First-principles data

| formula | symmetry | case | functional | remark | conduction-band effective mass [m_e] |
|---|---|---|---|---|---|
| trigonal InGaN2 | P3m1 | - | GLLB-SC | - | 0.10 |
| Li2BiAsF12 | P-1 | - | vdW-DF | doubtful | 2.09 |
| tetragonal ScZnInC2 | P-4m2 | - | PBEsol | doubtful: the gap is so narrow that the bands may be inverted | 0.20 |
| CdSnSi2O6 | C2/c | +2.4% biaxial strain in the (001) plane | r2SCAN | - | 1.59 |
| AsSbSe2Te | R3m | - | LDA (VWN) | doubtful: the gap is so narrow that the bands may be inverted | 0.18 |
| orthorhombic SnGeSe2 | Pmn21 | under biaxial strain of +1.6% in the (010) plane, other dimensions fixed | rev-vdW-DF2 | - | 0.28 |
| GaLu3O6 | R3 | - | PBEsol | - | 0.36 |
| tetragonal CaSrTi2O6 | P4mm | +3% (001) biaxial strain | GLLB-SC | - | 0.86 |
| monoclinic SiSe2 (silicon(IV) selenide) | C2 | +2% (001) biaxial strain | PBEsol | - | 0.47 |
| rhombohedral CdCu3SnSiO8 | R3m | - | PBEsol | doubtful: the gap is so narrow that the bands may be inverted | 1.54 |
| rhombohedral Na3Li2F5 | R-3m | under uniaxial strain of +1.5% in the [0001] direction | PBEsol | - | 0.67 |
| hexagonal WMoS4 | P-6m2 | - | optB88-vdW | - | 0.57 |
| BiSbTe3 | - | two-dimensional crystal | PBE+D3 | - | 0.10 |
| tetragonal Sn3MgO4 | P4mm | - | rVV10 | - | 0.50 |
| monoclinic InCrBr3 | P21/c | under biaxial strain of -1.5% in the (001) plane, other dimensions fixed | rev-vdW-DF2 | doubtful: the gap is so narrow that the bands may be inverted | 1.09 |
| CdPbO2 | - | two-dimensional crystal, in-plane εxx = εyy = +1% | rev-vdW-DF2 | - | 0.71 |
| gamma-trigermanium tetranitride | - | - | PBE | - | 0.18 |
| monoclinic YGaSc2Al2N6 | C2 | external pressure of 2 GPa | PBEsol | - | 0.40 |
| tetragonal YAlGa2N4 | I-4 | under uniaxial strain of -0.8% in the [001] direction | r2SCAN | - | 0.26 |
| Ga3AlN4 | P3m1 | - | PBEsol | - | 0.22 |
| monoclinic Cs2HfS3 | P21/m | under uniaxial strain of -1.5% in the [001] direction | GLLB-SC | - | 0.82 |
| CdHgZn2S4 | Cm | -3.6% biaxial strain in the (010) plane, other dimensions held | PBE | - | 0.13 |
| cubic Mg3CdS4 | P-43m | - | LDA | - | 0.22 |
| rhombohedral MgCdSnGeO6 | R3 | under uniaxial strain of +1% in the [1-100] direction | PBEsol | - | 0.23 |
| PbHgSe2 | - | sheet, +1.5% biaxial strain in its plane | r2SCAN | - | 0.05 |
| trigonal GeC5 | P3m1 | - | GFN1-xTB (tight binding) | - | 0.90 |
| In4TeSeS2 | - | two-dimensional crystal, in-plane uniaxial ε = -2%, ⊥ shortest lattice translation | r2SCAN | - | 0.23 |
| trigonal SnSi3O8 | P3m1 | - | PBEsol | - | 0.77 |
| Sc2YAlN4 | Cm | - | LDA | - | 0.26 |
| cubic CsTlCl3 (cesium thallium trichloride) | Fm-3m | - | GLLB-SC | - | 0.34 |
| monoclinic HfGeSiO6 | P2 | - | PBEsol | - | 0.64 |
| monoclinic InGaAl2AsP2Sb | Pm | sheared by +2.25% between the [001] and [010] axes | MS2 | - | 0.18 |